Calculations on In<sub>2</sub>PtSr (space group Cmcm) with WC (remark: doubtful: it includes the strain energy of another functional's geometry) yield a formation energy per atom of -0.70 eV/atom. Calculations on ordered Mo<sub>0.5</sub>W<sub>0.5</sub>O<sub>3</sub> (space group P4mm) with RPBE (remark: doubtful: it relaxed to a cell whose proportions differ from the given one's by over 8%) yield a formation energy per atom of -1.97 eV/atom. Calculations on AlScYN<sub>3</sub> (space group P3m1) with DFT-LDA (remark: doubtful: it includes the strain energy of another functional's geometry) yield a formation energy per atom of -1.91 eV/atom. With GGA-PBE, we obtain for In<sub>2</sub>AlScO<sub>6</sub> (space group R3) (remark: doubtful: it includes the strain energy of another functional's geometry) a formation energy per atom of -2.33 eV/atom. Calculations on ordered Zr<sub>0.6</sub>Ti<sub>0.4</sub>N (space group C2/m) with GGA-PBEsol (remark: doubtful: it includes the strain energy of another functional's geometry) yield a formation energy per atom of -1.96 eV/atom. In experiments on VP (P63/mmc), the formation enthalpy is -255.2 kJ/mol (298 K, relative to red phosphorus). Calculations on NiAs-type VP (space group P6<sub>3</sub>/mmc) with rVV10 (remark: doubtful: it includes the strain energy of another functional's geometry) yield a formation energy per atom of -0.70 eV/atom. Calculations on TaHf<sub>3</sub>SSe<sub>7</sub> (space group Cm) with GGA-PBE (remark: doubtful: it includes the strain energy of another functional's geometry) yield a formation energy per atom of -1.19 eV/atom. Calculations on SnVSe<sub>4</sub> (space group C2/m) with r²SCAN+rVV10 (remark: doubtful: it includes the strain energy of another functional's geometry) yield a formation energy per atom of -0.56 eV/atom.